1. In2Ga3As5 (space group R3m), Si substituting for As (site 3 of 5), 20% Si: r²SCAN computed energy gap between occupied and unoccupied states 0.000 eV
2. α-trisilicon tetranitride, Ga(Si) (site 1 of 2), substituted fraction x = 1/12: PBEsol (remark: doubtful) net spin magnetisation per cell 0.498 Bohr magnetons, max. atomic spin moment m_s 0.096 Bohr magnetons
3. orthorhombic Nb2AsP (space group Pmm2): PBEsol lowest q = 0 optical phonon frequency ν_opt (minus sign if imaginary) 81.88 cm⁻¹
4. tetragonal LaPt2GeSi (space group P4/nmm), (100) slab, 4.4 Å thin film: PBE D(E) averaged from about 0.2 eV below to about 0.2 eV above E_F 0.730 states/eV per atom